Relaxed structures from a DFT study of these cases:
- an N dangling bond (backed by two Si) with added H near the interface of Si3N4 on the polar faces of Al0.25Ga0.75N
- an N dangling bond (backed by two Si) near the interface of Si3N4 on the polar faces of Al0.25Ga0.75N

They can include metastable forms and reference structures, such as a clean host or a free molecule. Learned potentials proposed many of the starting structures, and made any amorphous part.

A periodic cell (Al20Ga55H20N146Si50, charge -1), relaxed in r2SCAN:
291
Lattice="11.4786 0 0 -0.4415 11.4701 0 -0.3003 -0.2072 23.7841" pbc="T T T"
H 7.263 10.331 0.018
N 10.196 1.206 0.478
N 0.042 6.634 0.535
N 9.174 4.412 0.68
N 6.991 1.985 0.789
N 3.831 2.719 0.831
N 0.748 3.529 0.837
N 6.091 5.033 0.768
N 2.125 8.902 0.834
N 10.562 9.686 0.814
N 4.305 11.081 0.778
N 8.303 7.375 0.914
N 5.243 8.046 0.906
N 1.635 0.421 0.952
N 3.101 5.81 0.95
N 7.467 10.428 1.003
Ga 8.746 2.501 1.234
Al 0.403 1.686 1.347
Ga 10.141 7.86 1.32
Al 9.248 10.975 1.304
Ga 6.532 0.282 1.417
Ga 3.362 0.899 1.426
Ga 5.685 3.194 1.388
Ga 2.578 4.098 1.447
Ga 10.952 4.878 1.392
Ga 7.836 5.575 1.439
Al 4.766 6.273 1.444
Ga 1.788 7.053 1.364
Al 0.839 10.191 1.406
Ga 6.987 8.638 1.534
Ga 3.901 9.335 1.489
N 8.79 2.519 3.25
N 9.227 10.941 3.226
N 0.356 1.76 3.267
N 10.964 4.85 3.307
N 10.102 7.846 3.284
N 0.86 10.078 3.318
N 6.526 0.21 3.368
N 3.491 0.958 3.378
N 5.661 3.326 3.352
N 2.575 4.06 3.399
N 7.825 5.551 3.365
N 4.825 6.333 3.368
N 1.734 7.116 3.366
N 6.947 8.617 3.444
N 3.896 9.323 3.416
Ga 1.684 0.449 3.909
Ga 10.096 1.246 3.936
Ga 6.997 2.018 3.923
Ga 9.202 4.29 3.946
Al 3.041 5.832 3.915
Ga 10.545 9.652 3.923
Ga 3.902 2.757 3.981
Ga 0.804 3.523 3.959
Al 6.087 5.06 3.968
Ga -0.034 6.613 3.985
Ga 8.332 7.347 3.97
Al 5.216 8.082 4.008
Al 2.136 8.859 3.991
Ga 7.455 10.438 3.962
Ga 4.343 11.147 4.028
N 2.998 5.847 5.843
N 1.692 0.463 5.885
N 10.096 1.23 5.889
N 6.987 1.961 5.897
N 3.894 2.754 5.925
N 0.774 3.548 5.915
N 9.252 4.303 5.897
N 6.106 5.046 5.854
N -0.032 6.562 5.937
N 8.335 7.363 5.908
N 5.191 8.133 5.888
N 2.164 8.855 5.893
N 10.534 9.654 5.875
N 7.422 10.458 5.916
N 4.369 11.132 5.98
Al 6.547 0.216 6.528
Ga 8.76 2.502 6.51
Ga 5.668 3.262 6.531
Ga 2.569 4.054 6.52
Al 10.982 4.805 6.519
Ga 7.872 5.56 6.495
Ga 4.773 6.322 6.515
Al 1.721 7.098 6.489
Ga 10.113 7.877 6.53
Ga 6.976 8.647 6.503
Al 3.893 9.368 6.521
Ga 0.83 10.148 6.545
Ga 9.21 10.919 6.54
Ga 3.452 0.966 6.559
Ga 0.384 1.741 6.554
N 6.537 0.218 8.431
N 10.992 4.793 8.414
N 7.825 5.556 8.43
N 1.726 7.098 8.377
N 6.944 8.629 8.446
N 3.922 9.331 8.409
N 3.421 1.003 8.52
N 0.416 1.703 8.522
N 8.757 2.504 8.45
N 5.63 3.287 8.487
N 2.611 4.009 8.48
N 4.827 6.317 8.472
N 10.105 7.914 8.47
N 0.845 10.192 8.516
N 9.211 10.916 8.491
Ga 9.199 4.314 9.029
Ga -0.039 6.605 9.027
Ga 8.314 7.362 9.016
Al 5.22 8.092 9.032
Ga 10.086 1.237 9.111
Ga 6.98 2.001 9.094
Al 3.898 2.758 9.104
Ga 0.842 3.519 9.133
Al 6.105 5.034 9.053
Ga 3.021 5.817 9.092
Ga 2.153 8.86 9.114
Ga 7.427 10.412 9.089
Ga 4.309 11.136 9.068
Al 1.716 0.454 9.166
Ga 10.559 9.696 9.195
N 9.194 4.315 10.949
N 6.126 5.001 10.944
N -0.018 6.645 10.947
N 8.341 7.383 10.922
N 5.208 8.087 10.915
N 3.902 2.765 10.998
N 2.964 5.845 11.035
N 7.429 10.414 11.048
N 4.263 11.051 11.004
N 1.682 0.453 11.08
N 10.066 1.297 11.051
N 7.039 1.985 11.06
N 0.817 3.496 11.128
N 2.179 8.809 11.077
N 10.556 9.757 11.209
Ga 10.968 4.868 11.531
Ga 6.462 0.173 11.6
Al 8.786 2.581 11.582
Ga 5.666 3.228 11.643
Ga 7.858 5.621 11.585
Ga 4.781 6.272 11.569
Ga 10.097 7.903 11.606
Ga 6.98 8.598 11.567
Al 3.927 9.27 11.611
Ga 3.467 0.968 11.717
Al 0.353 1.704 11.653
Al 1.669 7.075 11.68
Ga 2.605 4.059 11.788
Ga 9.128 11.029 11.772
Ga 0.944 10.121 11.879
H 0.235 1.494 13.226
H 3.659 1.107 13.282
N 6.097 0.027 13.428
N 8.949 2.948 13.384
N 6.974 8.279 13.449
N 10.794 5.206 13.451
N 8.074 5.77 13.496
N 5.007 6.108 13.463
N 1.387 7.164 13.546
N 9.986 7.819 13.496
N 2.949 4.294 13.649
N 4.054 8.7 13.552
N 5.576 3.141 13.724
N 9.029 -0.001 13.802
N 1.564 9.845 13.807
H 6.548 3.395 13.94
H -0.016 4.538 13.878
Si 9.15 4.569 13.936
Si 8.389 7.416 14.011
H 4.259 9.632 13.953
Si -0.216 6.846 14.12
Si 5.482 7.62 14.05
Si 4.552 4.65 14.229
H 0.448 2.645 14.304
Si 2.375 8.358 14.321
H 9.332 10.981 14.367
Si 5.609 1.35 14.482
Si 6.962 11.193 14.49
Si 8.851 1.727 14.571
N 0.55 3.402 14.991
Si 2.18 3.891 15.117
Si 0.882 10.617 15.109
N 7.275 1.393 15.152
N 1.522 0.81 15.399
N 10.65 10.661 15.523
N 9.205 4.325 15.601
N 3.37 2.722 15.664
N 8.457 7.853 15.715
N 4.67 0.47 15.771
N 10.105 1.845 15.769
N 5.681 7.662 15.759
N 6.593 10.183 15.79
N -0.389 6.792 15.869
Si 10.622 3.463 16.026
N 4.704 4.813 15.957
N 2.807 8.06 15.999
Si -0.09 0.814 16.154
Si 3.005 1.183 16.235
H 9.041 5.115 16.211
N 1.953 5.257 16.238
Si 7.03 8.594 16.299
N 1.243 9.972 16.717
Si 9.8 7.584 16.752
Si 4.357 7.934 16.75
Si 5.262 10.877 16.778
Si 4.491 3.305 16.861
H 6.454 2.114 16.95
Si 0.507 5.753 17.003
Si 3.445 5.376 17.064
Si -0.386 10.199 17.144
N 4.24 9.584 17.386
N 11.074 4.214 17.468
Si 2.5 9.199 17.452
N 5.711 2.388 17.598
H 6.807 6.041 17.698
N 2.708 1.283 17.843
N 10.278 8.918 17.792
N -0.178 0.306 17.858
N 9.394 6.43 17.942
N 4.05 6.702 17.948
N 6.85 0.122 18.039
N 7.079 8.768 18.012
N 3.469 4.003 18.072
N 0.604 6.751 18.44
H 8.74 2.14 18.521
Si 7.926 5.988 18.653
Si 7.368 10.362 18.741
Si 2.661 2.644 18.752
Si 10.068 3.882 18.91
Si 5.905 1.279 19.01
N 9.641 2.205 18.988
N 8.354 4.427 19.205
Si 10.567 6.51 19.222
N 2.105 8.857 19.189
Si 10.363 0.68 19.273
N 8.97 10.668 19.378
Si 10.106 9.297 19.496
Si 6.495 8.124 19.572
Si 4.266 6.277 19.667
N 4.982 -0.058 19.834
N 1.281 3.013 19.814
Si 1.606 7.274 19.79
N 10.931 4.979 19.933
N 3.773 2.324 20.026
N 5.422 4.912 20.028
N 2.562 5.865 20.132
N 7.496 6.864 20.104
N 4.889 7.922 20.125
N 6.386 2.48 20.241
N 9.9 7.768 20.171
N 6.635 9.751 20.179
Si 7.1 4.043 20.293
N 2.135 0.308 20.439
Si 1.714 10.073 20.435
Si 1.132 4.637 20.453
N -0.034 9.884 20.453
Si 3.764 0.755 20.65
Si 4.878 3.38 20.613
Si 4.776 9.739 20.662
Si 1.125 1.6 20.902
N 10.98 0.934 21.004
H -0.391 10.701 20.966
Si 8.694 7.375 21.32
N 0.705 7.376 21.418
H 0.167 8.243 21.376
N 3.142 9.859 21.541
Si 7.259 10.091 21.773
N 8.365 0.281 22.022
N 7.347 4.324 22.037
N 0.776 4.832 22.177
N 9.546 6.032 22.218
N 8.208 8.744 22.183
H 7.558 0.828 22.348
N 4.081 0.943 22.34
N 4.51 3.658 22.28
N 5.535 10.141 22.274
Si 9.808 1.258 22.36
N 1.663 2.301 22.401
N 10.105 3.04 22.381
H 5.48 6.153 22.402
Si -0.16 6.244 22.487
Si 8.957 4.408 22.683
Si 5.766 4.757 22.793
Si 4.048 10.827 22.804
Si 3.421 2.414 22.887
Si 0.372 3.355 22.891
H 1.903 8.678 23.596
H 10.209 9.455 23.574
H 7.946 7.33 23.687
H 4.972 7.902 23.668

A periodic cell (Al20Ga55H20N146Si50, charge +1), relaxed in r2SCAN:
291
Lattice="11.4786 0 0 -0.4415 11.4701 0 -0.3003 -0.2072 23.7841" pbc="T T T"
H 7.286 10.29 0.014
N 10.196 1.205 0.462
N 0.039 6.638 0.551
N 9.175 4.413 0.682
N 6.987 1.982 0.771
N 3.83 2.716 0.821
N 0.751 3.522 0.832
N 6.081 5.025 0.761
N 2.123 8.899 0.836
N 10.559 9.68 0.819
N 4.295 11.091 0.752
N 1.632 0.416 0.933
N 3.097 5.805 0.941
N 8.298 7.368 0.923
N 5.24 8.044 0.906
N 7.464 10.42 0.999
Ga 8.737 2.498 1.237
Al 0.402 1.678 1.349
Ga 10.134 7.859 1.339
Al 9.247 10.968 1.307
Ga 6.534 0.277 1.411
Ga 3.352 0.896 1.432
Ga 5.685 3.187 1.395
Ga 10.952 4.871 1.404
Ga 7.828 5.569 1.447
Al 4.758 6.269 1.45
Ga 1.792 7.05 1.38
Al 0.836 10.188 1.408
Ga 2.578 4.098 1.456
Ga 6.982 8.63 1.545
Ga 3.899 9.337 1.483
N 8.786 2.508 3.247
N 9.224 10.932 3.227
N 0.355 1.749 3.266
N 10.963 4.838 3.314
N 10.099 7.835 3.296
N 0.858 10.071 3.32
N 6.523 0.2 3.361
N 3.487 0.949 3.378
N 5.657 3.313 3.353
N 2.573 4.049 3.403
N 7.82 5.539 3.369
N 4.82 6.321 3.371
N 1.734 7.105 3.375
N 3.894 9.317 3.412
N 6.944 8.606 3.452
Ga 1.681 0.439 3.917
Ga 10.095 1.235 3.937
Ga 6.993 2.005 3.927
Ga 9.198 4.278 3.949
Al 3.039 5.82 3.927
Ga 10.544 9.643 3.927
Ga 3.899 2.746 3.987
Ga 0.803 3.509 3.966
Al 6.082 5.048 3.975
Ga -0.035 6.601 3.993
Ga 8.328 7.334 3.976
Al 5.211 8.071 4.011
Al 2.134 8.85 3.994
Ga 7.451 10.428 3.963
Ga 4.34 11.137 4.029
N 1.691 0.447 5.894
N 10.095 1.215 5.892
N 6.983 1.944 5.902
N 3.891 2.736 5.933
N 0.773 3.529 5.923
N 9.249 4.286 5.902
N 6.101 5.028 5.863
N 2.995 5.827 5.854
N -0.033 6.543 5.946
N 8.332 7.345 5.914
N 5.186 8.113 5.894
N 2.161 8.837 5.9
N 10.534 9.638 5.881
N 7.418 10.442 5.918
N 4.364 11.116 5.984
Al 6.543 0.198 6.528
Ga 8.758 2.485 6.508
Ga 5.664 3.244 6.535
Ga 2.566 4.035 6.527
Al 10.979 4.786 6.523
Ga 7.869 5.542 6.495
Ga 4.768 6.303 6.521
Al 1.719 7.078 6.495
Ga 10.11 7.858 6.527
Ga 6.972 8.628 6.499
Al 3.89 9.351 6.522
Ga 0.829 10.131 6.546
Ga 9.207 10.902 6.535
Ga 3.45 0.949 6.564
Ga 0.382 1.724 6.558
N 6.532 0.194 8.437
N 10.989 4.768 8.423
N 7.821 5.532 8.435
N 1.727 7.067 8.392
N 6.94 8.602 8.447
N 3.92 9.307 8.416
N 3.418 0.981 8.535
N 0.415 1.681 8.536
N 8.754 2.482 8.455
N 5.625 3.262 8.502
N 2.607 3.982 8.495
N 4.818 6.29 8.488
N 10.104 7.888 8.473
N 0.846 10.172 8.526
N 9.209 10.895 8.49
Ga 9.195 4.291 9.027
Ga -0.043 6.58 9.027
Ga 8.312 7.338 9.009
Al 5.218 8.065 9.028
Ga 10.084 1.216 9.104
Ga 6.979 1.976 9.085
Al 3.892 2.734 9.11
Ga 0.838 3.496 9.137
Al 6.104 5.012 9.051
Ga 3.015 5.782 9.108
Ga 2.151 8.832 9.106
Ga 7.426 10.383 9.072
Ga 4.305 11.111 9.06
Al 1.714 0.434 9.172
Ga 10.556 9.67 9.176
N 8.341 7.356 10.921
N 5.205 8.05 10.92
N 3.897 2.736 11.027
N 9.189 4.29 10.954
N 6.126 4.977 10.955
N -0.022 6.616 10.954
N 7.432 10.38 11.038
N 4.259 11.018 11.009
N 1.683 0.433 11.113
N 10.063 1.273 11.053
N 7.037 1.954 11.066
N 0.813 3.473 11.15
N 2.956 5.787 11.079
N 2.177 8.768 11.078
N 10.556 9.728 11.199
Ga 10.957 4.844 11.529
Ga 6.468 0.134 11.568
Al 8.783 2.557 11.578
Ga 5.674 3.204 11.612
Ga 7.862 5.6 11.581
Ga 4.777 6.239 11.562
Ga 10.094 7.877 11.594
Ga 6.979 8.568 11.555
Al 3.923 9.233 11.599
Ga 3.478 0.932 11.713
Al 0.339 1.688 11.661
Al 1.663 7.036 11.68
Ga 9.133 10.998 11.735
Ga 2.592 4.002 11.824
Ga 0.937 10.082 11.841
H 0.182 1.55 13.242
H 3.762 1.105 13.303
N 6.119 -0.025 13.407
N 8.928 2.929 13.389
N 6.968 8.253 13.446
N 10.772 5.185 13.464
N 8.06 5.757 13.503
N 4.963 6.064 13.478
N 9.991 7.804 13.492
N 1.401 7.094 13.562
N 4.053 8.654 13.554
N 9.041 -0.026 13.797
N 5.576 3.106 13.764
N 2.963 4.084 13.778
N 1.564 9.776 13.792
H -0.039 4.522 13.876
Si 9.127 4.548 13.943
H 4.263 9.588 13.945
H 6.547 3.373 13.976
Si 8.394 7.402 14.005
Si 5.483 7.582 14.041
Si -0.223 6.825 14.12
Si 4.551 4.603 14.233
H 0.41 2.688 14.31
Si 2.381 8.306 14.31
H 9.341 10.952 14.346
Si 5.664 1.322 14.405
Si 6.981 11.147 14.469
Si 8.851 1.696 14.556
N 7.274 1.352 15.14
N 0.499 3.395 15.055
Si 0.881 10.579 15.054
N 1.545 0.796 15.216
Si 2.084 3.931 15.22
N 10.691 10.657 15.541
N 9.153 4.314 15.619
N 4.68 0.486 15.741
N 8.473 7.864 15.711
N 10.086 1.829 15.774
N 5.692 7.64 15.752
N 6.597 10.165 15.782
N -0.385 6.806 15.875
Si 3.03 1.006 16.014
N 4.669 4.765 15.954
N 2.805 8.055 16.013
Si -0.073 0.834 16.11
Si 10.56 3.462 16.069
N 3.124 2.725 16.157
H 8.991 5.124 16.203
N 1.932 5.282 16.302
Si 7.041 8.577 16.295
Si 4.384 7.964 16.739
N 1.36 10.133 16.73
Si 9.816 7.619 16.755
Si 5.314 10.874 16.782
H 6.435 2.106 16.917
Si 4.561 3.398 16.999
Si 0.465 5.781 17.039
Si 3.445 5.464 17.063
Si -0.307 10.25 17.167
N 2.533 1.899 17.392
Si 2.524 9.195 17.443
N 4.258 9.611 17.357
N 11.044 4.241 17.486
N 5.714 2.361 17.598
H 6.818 6.064 17.698
N -0.099 0.371 17.841
N 10.363 8.948 17.788
N 4.086 6.756 17.947
N 6.88 0.137 18.019
N 9.4 6.479 17.957
N 7.093 8.778 18.005
N 3.56 4.171 18.171
H 8.746 2.167 18.503
N 0.601 6.771 18.465
Si 7.932 6.019 18.66
Si 7.398 10.372 18.727
Si 2.664 2.883 18.807
Si 10.052 3.918 18.933
Si 5.947 1.28 19.024
N 9.648 2.233 18.968
N 8.353 4.453 19.205
N 2.106 8.883 19.162
Si 10.384 0.719 19.252
Si 10.561 6.549 19.251
N 9.003 10.702 19.328
Si 10.13 9.329 19.49
Si 6.511 8.149 19.578
Si 4.283 6.298 19.678
N 4.99 -0.047 19.778
N 1.308 3.098 19.831
Si 1.605 7.311 19.808
N 3.839 2.305 19.885
N 5.447 4.923 20.032
N 10.92 5.014 19.953
N 2.572 5.916 20.149
N 7.502 6.886 20.112
N 4.9 7.952 20.122
N 2.148 0.38 20.239
N 6.412 2.492 20.234
N 9.895 7.817 20.182
N 6.658 9.781 20.164
Si 7.115 4.071 20.312
N -0.014 9.925 20.442
Si 1.718 10.119 20.382
Si 1.118 4.715 20.494
Si 3.772 0.757 20.606
Si 4.899 3.378 20.593
Si 4.784 9.759 20.643
Si 1.135 1.628 20.875
N 11 0.967 20.971
H -0.377 10.737 20.961
Si 8.693 7.407 21.338
N 0.699 7.4 21.426
H 0.161 8.265 21.391
N 3.126 9.931 21.485
Si 7.258 10.126 21.771
N 8.369 0.312 21.993
N 7.348 4.338 22.044
N 4.491 3.658 22.241
N 0.775 4.856 22.201
N 9.544 6.057 22.225
N 8.198 8.779 22.185
N 5.52 10.178 22.239
H 7.568 0.864 22.325
N 4.057 0.967 22.286
Si 9.811 1.277 22.366
N 1.666 2.31 22.373
N 10.11 3.056 22.369
H 5.459 6.151 22.395
Si -0.166 6.268 22.522
Si 8.958 4.424 22.697
Si 5.753 4.76 22.792
Si 4.038 10.857 22.788
Si 3.413 2.426 22.887
Si 0.369 3.363 22.894
H 1.89 8.666 23.598
H 10.204 9.447 23.579
H 7.94 7.313 23.696
H 4.973 7.889 23.669

A periodic cell (Al20Ga55H20N146Si50, net moment 1 μB), relaxed in r2SCAN:
291
Lattice="11.4786 0 0 -0.4415 11.4701 0 -0.3003 -0.2072 23.7841" pbc="T T T"
H 7.266 10.319 0.011
N 10.195 1.202 0.464
N 0.037 6.636 0.547
N 9.174 4.409 0.679
N 6.08 5.025 0.747
N 6.987 1.984 0.77
N 3.829 2.715 0.817
N 0.749 3.519 0.83
N 2.121 8.902 0.83
N 10.557 9.682 0.813
N 4.297 11.089 0.753
N 1.631 0.418 0.934
N 3.096 5.808 0.936
N 8.298 7.372 0.914
N 5.239 8.047 0.897
N 7.462 10.426 0.996
Ga 8.738 2.499 1.233
Al 0.4 1.679 1.347
Ga 10.133 7.86 1.33
Al 9.245 10.971 1.302
Ga 6.53 0.282 1.411
Ga 3.353 0.897 1.426
Ga 5.684 3.191 1.385
Ga 2.577 4.099 1.445
Ga 10.952 4.872 1.396
Ga 7.826 5.572 1.433
Al 4.759 6.272 1.436
Ga 1.789 7.053 1.371
Al 0.834 10.19 1.404
Ga 6.981 8.635 1.534
Ga 3.898 9.339 1.478
N 8.786 2.517 3.243
N 9.223 10.941 3.221
N 0.354 1.757 3.263
N 5.657 3.325 3.345
N 10.964 4.848 3.306
N 10.099 7.846 3.288
N 0.857 10.079 3.316
N 6.522 0.211 3.359
N 3.486 0.958 3.372
N 2.573 4.059 3.393
N 7.82 5.55 3.357
N 4.821 6.333 3.36
N 1.733 7.116 3.365
N 6.943 8.618 3.441
N 3.893 9.326 3.406
Ga 1.681 0.448 3.913
Ga 10.094 1.244 3.933
Ga 6.993 2.017 3.921
Ga 9.199 4.29 3.94
Al 3.039 5.832 3.915
Ga 10.542 9.654 3.923
Ga 3.899 2.757 3.979
Ga 0.803 3.52 3.959
Al 6.082 5.061 3.965
Ga -0.035 6.612 3.987
Ga 8.326 7.347 3.968
Al 5.211 8.084 4.004
Al 2.134 8.86 3.989
Ga 7.45 10.439 3.959
Ga 4.34 11.148 4.024
N 2.994 5.846 5.841
N 1.691 0.463 5.886
N 10.094 1.23 5.885
N 6.984 1.963 5.893
N 3.892 2.754 5.922
N 0.773 3.547 5.913
N 9.251 4.306 5.89
N 6.102 5.05 5.851
N -0.033 6.563 5.938
N 8.331 7.368 5.904
N 5.186 8.137 5.885
N 2.162 8.855 5.892
N 10.531 9.657 5.875
N 7.417 10.461 5.912
N 4.365 11.134 5.975
Al 6.542 0.218 6.525
Ga 8.76 2.505 6.501
Ga 5.665 3.265 6.526
Ga 2.567 4.054 6.518
Al 10.981 4.805 6.517
Ga 7.873 5.564 6.484
Ga 4.766 6.328 6.51
Al 1.72 7.097 6.49
Ga 10.11 7.878 6.526
Ga 6.972 8.651 6.501
Al 3.89 9.373 6.521
Ga 0.827 10.148 6.544
Ga 9.204 10.92 6.539
Ga 3.451 0.967 6.559
Ga 0.381 1.741 6.552
N 6.53 0.223 8.428
N 8.761 2.51 8.441
N 10.994 4.793 8.415
N 7.83 5.565 8.418
N 1.729 7.093 8.383
N 6.94 8.636 8.448
N 3.918 9.34 8.412
N 3.419 1.004 8.522
N 0.414 1.704 8.522
N 5.629 3.297 8.485
N 2.609 4.006 8.479
N 4.815 6.328 8.469
N 10.105 7.915 8.467
N 0.841 10.19 8.516
N 9.202 10.918 8.492
Ga 9.198 4.319 9.02
Al 6.107 5.056 9.027
Ga -0.04 6.607 9.023
Ga 8.313 7.37 9.009
Al 5.215 8.101 9.027
Ga 10.084 1.239 9.106
Ga 6.985 2.006 9.075
Al 3.896 2.758 9.1
Ga 0.843 3.517 9.133
Ga 3.017 5.806 9.101
Ga 2.152 8.858 9.108
Ga 7.416 10.422 9.094
Ga 4.308 11.143 9.077
Al 1.712 0.454 9.162
Ga 10.552 9.699 9.186
N 9.196 4.324 10.945
N 6.134 5.055 10.91
N -0.016 6.646 10.947
N 8.344 7.399 10.919
N 5.202 8.101 10.915
N 10.063 1.297 11.05
N 7.049 2.006 11.034
N 3.91 2.765 10.997
N 4.263 11.061 11.022
N 1.669 0.448 11.075
N 0.822 3.493 11.14
N 2.961 5.814 11.063
N 2.179 8.799 11.077
N 7.406 10.435 11.064
N 10.544 9.76 11.206
Ga 10.971 4.869 11.521
Ga 6.449 0.216 11.621
Al 8.791 2.588 11.573
Ga 5.688 3.278 11.559
Ga 7.867 5.638 11.572
Ga 4.779 6.291 11.552
Ga 10.099 7.906 11.599
Ga 6.978 8.61 11.562
Al 3.922 9.282 11.607
Ga 3.454 0.969 11.733
Al 0.346 1.701 11.651
Al 1.672 7.061 11.676
Ga 2.614 4.019 11.817
Ga 0.933 10.113 11.849
Ga 9.114 11.035 11.767
H 0.212 1.531 13.23
H 3.539 1.118 13.291
N 8.982 2.95 13.38
N 10.799 5.209 13.449
N 6.979 8.272 13.442
N 6.094 0.243 13.465
N 8.077 5.769 13.498
N 4.928 6.161 13.464
N 10.002 7.815 13.494
N 5.742 3.374 13.57
N 1.421 7.102 13.557
N 4.062 8.738 13.561
H 6.69 3.739 13.728
N 8.992 0.018 13.831
N 3.016 4.09 13.754
N 1.537 9.77 13.795
H -0.012 4.541 13.866
Si 9.166 4.571 13.932
Si 8.4 7.421 14.006
Si 5.481 7.65 14.042
H 4.228 9.667 13.983
Si -0.203 6.84 14.118
Si 4.597 4.663 14.184
H 0.442 2.679 14.292
Si 2.394 8.323 14.312
H 9.268 10.965 14.38
Si 5.746 1.673 14.453
Si 6.905 11.29 14.546
Si 8.895 1.742 14.578
N 0.535 3.415 15.006
Si 0.864 10.553 15.076
N 7.335 1.481 15.235
Si 2.134 3.905 15.197
N 1.525 0.759 15.263
N 9.211 4.324 15.602
N 10.671 10.627 15.567
N 8.479 7.882 15.71
N 10.139 1.838 15.785
N 5.705 7.649 15.751
N 6.541 10.193 15.781
N 4.689 4.724 15.915
N -0.367 6.804 15.875
N 4.532 0.26 15.976
Si 10.619 3.466 16.05
N 2.831 8.055 16.006
Si -0.059 0.805 16.137
Si 3.006 0.932 16.107
N 3.101 2.668 16.155
H 9.032 5.112 16.211
N 1.966 5.257 16.295
Si 7.043 8.612 16.283
Si 9.817 7.606 16.755
Si 4.395 7.913 16.761
N 1.343 10.072 16.751
H 6.445 2.018 16.932
Si 4.59 3.308 16.916
Si 5.227 10.802 16.852
Si 0.5 5.769 17.029
Si 3.489 5.394 17.052
Si -0.316 10.214 17.184
N 2.405 1.929 17.389
N 11.075 4.231 17.482
Si 2.537 9.158 17.459
N 4.286 9.48 17.5
N 5.737 2.318 17.611
H 6.82 6.04 17.693
N 10.352 8.919 17.811
N -0.104 0.331 17.866
N 9.403 6.452 17.946
N 4.106 6.689 17.942
N 6.876 0.09 18.049
N 7.111 8.762 18.002
N 3.622 4.109 18.143
H 8.781 2.143 18.452
N 0.612 6.749 18.464
Si 7.936 5.994 18.651
Si 7.401 10.346 18.742
Si 2.67 2.876 18.793
Si 10.065 3.897 18.92
Si 5.957 1.245 19.026
N 9.656 2.211 18.968
N 8.359 4.428 19.199
Si 10.566 6.525 19.236
N 2.094 8.853 19.186
Si 10.382 0.693 19.262
N 9.002 10.675 19.36
Si 10.129 9.304 19.509
Si 6.507 8.12 19.566
Si 4.29 6.26 19.671
N 4.988 -0.075 19.798
N 1.317 3.084 19.839
Si 1.61 7.282 19.813
N 3.827 2.281 19.889
N 5.456 4.896 20.043
N 10.922 4.993 19.95
N 2.574 5.88 20.145
N 7.506 6.862 20.103
N 4.902 7.91 20.131
N 6.412 2.462 20.244
N 9.903 7.783 20.185
N 6.654 9.741 20.174
N 2.143 0.349 20.256
Si 7.117 4.04 20.303
Si 1.714 10.088 20.402
Si 1.122 4.693 20.492
N -0.02 9.898 20.477
Si 3.768 0.738 20.606
Si 4.9 3.349 20.583
Si 4.783 9.728 20.644
Si 1.138 1.613 20.873
N 11 0.954 20.98
H -0.379 10.719 20.982
Si 8.694 7.378 21.33
N 0.707 7.375 21.433
H 0.174 8.246 21.394
N 3.126 9.899 21.504
Si 7.26 10.091 21.772
N 8.373 0.282 22.002
N 7.351 4.319 22.039
N 4.491 3.64 22.235
N 0.773 4.839 22.201
N 9.544 6.035 22.225
N 8.204 8.747 22.189
N 5.523 10.151 22.249
H 7.569 0.834 22.327
N 4.055 0.949 22.289
Si 9.811 1.261 22.362
N 1.663 2.292 22.378
N 10.107 3.041 22.371
H 5.459 6.142 22.383
Si -0.167 6.251 22.515
Si 8.957 4.408 22.692
Si 5.753 4.749 22.773
Si 4.041 10.839 22.786
Si 3.413 2.412 22.881
Si 0.368 3.348 22.89
H 1.89 8.672 23.592
H 10.203 9.448 23.573
H 7.943 7.329 23.688
H 4.972 7.898 23.66
